Task: estimate the HSE06 result for near-interface H interstitial in SiO2/Si(001) (on the a-SiO2 side, 0.4 Å from interface 1, bonds: 1 O at charge +1, 1 Si at charge -1) (remark: one site in one model; a metastable level; its rebonding leaves an atom further out short of a bond; this method missed its lab check).
Answer: thermodynamic charge-state transition energy (+1/0) from the top of the silicon valence band 0.96 eV, energy from the +1/0 defect level up to the conduction band minimum of silicon 0.17 eV, +1/0 CTL referenced to the VBM of amorphous SiO2 4.56 eV, thermodynamic transition level (+1/0), energy below the conduction band minimum of amorphous SiO2 2.91 eV, thermodynamic charge-state transition energy (0/-1) from the top of the silicon valence band 0.72 eV and energy from the 0/-1 defect level up to the conduction band minimum of silicon 0.41 eV

Task: estimate the r2SCAN result for a vacant O site near the interface of the HfO2/SiO2 stack on the (001) face of Si (0.8 Å into the a-SiO2 layer from interface 3, its second interface with HfO2, bonded to 2 Hf and 1 Si) (remark: one site in one model; one charge is only metastable; the defect moves or rebonds away from this site; not converged with the cell's size; the same calculation in HSE06 missed its lab check).
Answer: thermodynamic charge-state transition energy (+2/0) from the top of the silicon valence band -0.45 eV and thermodynamic charge-state transition energy (+1/0) from the top of the silicon valence band -1.11 eV